First-principles data

Within DD-RSH-CAM, Cl incorporated on the O sublattice in ferroelectric NbLiO$_3$ (space group No. 161) (remark: a further charge may be stable; this method missed its lab check) is found to have a highest stable charge of 1 e and a lowest stable charge of 0.00 e.

A Fe interstitial defect in monoclinic HfO$_2$ was studied in DD-RSH-CAM (remark: a lower state may be missing; the carriers may be the host's own; a charge may not be stable; a further charge may be stable; this method missed its lab check), where its highest stable charge equals 4 e.